DFT results

formula & case & method & remark & result \\
\hline
SiO$_{2}$(101) (α-cristobalite, 4.9 Si–CH$_{3}$ nm⁻²) & surface Si atom (bonded to 3 O, and to F of the adsorbate; 2.3 Å below the adsorbate-free surface's top heavy atom) beside reacted ClF3 (split into ClF (with no bond to the surface), CH3F (with CH3 from the slab, with no bond to the surface) and F (on Si)), surface coverage 0.61 nm⁻² & r2SCAN ΔSCF on r2SCAN+rVV10 geometries & its lab check passed, but had no case like this; other products may be lower & Si 2p3/2 XPS peak position on a binding-energy scale zeroed at the adsorbate-free surface's vacuum level and calibrated with one measured line 108.25 eV; ΔBE(Si 2p3/2) vs. the substrate peak 0.78 eV; initial-state Si 2p3/2 chemical shift referenced to the substrate signal 0.58 eV; final-state component of the Si 2p3/2 CLS (referenced to the substrate line) 0.20 eV \\
bare Si(100), with buckled dimers (p(2×2)) & surface Si atom (bonded to 3 Si, and to Si of the adsorbate; 0.3 Å below the adsorbate-free surface's top heavy atom) beside reacted SiH3(NiPr2) (split into C6H16NSi (on Si) and H (on Si)), coverage 0.85 per nm² & HSE06 ΔSCF on r2SCAN+rVV10 geometries & its lab check passed, but had no case like this; other products may be lower & Si 2p3/2 XPS peak position on a binding-energy scale zeroed at the adsorbate-free surface's vacuum level and calibrated with one measured line 104.54 eV; ΔBE(Si 2p3/2) vs. the substrate peak 0.25 eV \\